Cr5Ir (space group P4/mmm) by DFT (r2SCAN) (remark: doubtful) → total magnetic moment per atom 0.5 μ_B/atom
PbC2O4 (space group C2/c), +0.8% biaxial strain in the (010) plane by hybrid DFT (HSE06) → calculated minimum vertical band gap 4.312 eV
2H-barium nickelate (space group P6$_{3}$/mmc), under biaxial strain of -2% in the (11$\bar{2}$0) plane by hybrid DFT (HSE06) → calculated band gap E$_{g}$ 3.2 eV
Ca$_{2}$Hf$_{7}$O$_{16}$ (space group R$\bar{3}$) by hybrid DFT (HSE06) → calculated band gap E$_{g}$ 6.0 eV
V3Se2Te4 (space group P3m1) by SCAN → N(E) within ~0.2 eV of E$_{F}$ 0.214 states/eV per atom, spin polarization near the Fermi level 44.36 %, max. atomic spin moment m$_{s}$ 1.343 Bohr magnetons
Mg$_{2}$SnCdTe$_{4}$ (space group C2/m) by DFT (r2SCAN) → atomic volume 28 Å3/atom
BiInF$_{6}$ (space group P3) by SevenNet-l3i5 (machine-learned potential) (remark: doubtful: it relaxed to a cell whose proportions differ from the given one's by over 8%) → polycrystalline shear wave velocity 1.759 km s⁻¹, θ$_{D}$^el 214.2 K
GdI$_{3}$O$_{9}$ (space group P2$_{1}$/c) by TASK → max. atomic spin moment m$_{s}$ 6.758 Bohr magnetons
AuAgS$_{4}$ (space group P2/c) by hybrid DFT (HSE06) → atomic volume 21 Å3/atom
TaMo2W3Al2 (space group C2) by PET-OMat-S (machine-learned potential) → atomic volume 16 Å3/atom
MnPtZn$_{2}$ (space group P4/mmm), at p = 2.5 GPa by hybrid DFT (HSE06) → calculated band gap E$_{g}$ 0.0 eV
U$_{3}$O$_{8}$ (triuranium octoxide) (space group Cmmm), under biaxial strain of +0.75% in the (010) plane by CHGNet 0.3.0 (machine-learned potential) → energy relative to the unstrained structure 1.388 meV atom⁻¹, average in-plane stress (tensile positive) 1.824 GPa
Sr$_{2}$Cu$_{3}$O$_{5}$ (space group Cmmm), under biaxial strain of -1% in the (010) plane by DFT-PBEsol → calculated band gap E$_{g}$ 0.0 eV
Nb$_{3}$B$_{2}$ (space group P4/mbm) by WC → N(E) within ~0.2 eV of E$_{F}$ 0.266 states/eV per atom
Ba$_{4}$CuPdSi$_{6}$ (space group Fmm2) by hybrid DFT (HSE06) → N(E) within ~0.4 eV of E$_{F}$ 0.369 states/eV per atom
Ca2PbBiO6 (space group R3), -1.5% biaxial strain in the (10-10) plane by DFT-PBEsol → atomic volume 14 Å3/atom